Calculations on monoclinic Sr7SnNb16O32 [Cm] with r2SCANh yield a formation energy from the elements of -2.8 eV per atom. With r2SCAN, we obtain for the zircon-type YAsO4(100) surface a γ_surf of 0.7 J/m^2.